Computed values

* Ta2 Zn1 Zr1 in #99: DFT-r2SCAN density ρ 11.78 g/cm³, E_compound − E_competing phases 70 meV per atom, energy of cohesion 5.86 eV/atom, density of states at the Fermi energy 0.86 per eV per atom
* Ba2 Mo1 N2 in #2: DFT-r2SCAN density ρ 5.41 g/cm³, E_compound − E_competing phases 147 meV per atom, energy of cohesion 4.58 eV/atom, density of states at the Fermi energy 0.19 per eV per atom
* Hg1 S1 Se3 Zn3 in #8: r2SCAN+rVV10 density ρ 5.99 g/cm³, E_compound − E_competing phases 28 meV per atom, energy of cohesion 2.81 eV/atom
* Ge2 Mo1 O7 in #4: r2SCAN+rVV10 density ρ 4.53 g/cm³, E_compound − E_competing phases 168 meV per atom, energy of cohesion 5.22 eV/atom
* Cu1 O6 Sb1 Ti2 in #65: r2SCAN+rVV10 density ρ 5.60 g/cm³, E_compound − E_competing phases 196 meV per atom, energy of cohesion 5.69 eV/atom, density of states at the Fermi energy 0.19 per eV per atom
* Br4 Fe3 O4 Sb2 in #64: r2SCAN+U+rVV10 density ρ 4.68 g/cm³, E_compound − E_competing phases -2 meV per atom
* Nb2Rh2B3 in P63/mmc: DFT-r2SCAN density ρ 8.75 g/cm³, E_compound − E_competing phases 85 meV per atom, energy of cohesion 6.65 eV/atom, density of states at the Fermi energy 0.72 per eV per atom
* As1 Ca2 S2 Sc1 in #139: r2SCAN+rVV10 density ρ 3.34 g/cm³, E_compound − E_competing phases 70 meV per atom, energy of cohesion 5.10 eV/atom
* CuPtS2 in P-4m2: r2SCAN+rVV10 density ρ 7.56 g/cm³, E_compound − E_competing phases 13 meV per atom, energy of cohesion 4.49 eV/atom, density of states at the Fermi energy 0.37 per eV per atom
* Br1 F4 K2 Na1 Se1 Zr1 in #107: SCAN density ρ 3.27 g/cm³
* Al1 Cu2 Ta1 in #12: DFT-r2SCAN density ρ 10.13 g/cm³, E_compound − E_competing phases 105 meV per atom, energy of cohesion 4.98 eV/atom, density of states at the Fermi energy 0.49 per eV per atom
* As1 Bi1 Se2 Te1 in #160: r2SCAN+rVV10 density ρ 6.81 g/cm³, E_compound − E_competing phases 10 meV per atom, energy of cohesion 2.94 eV/atom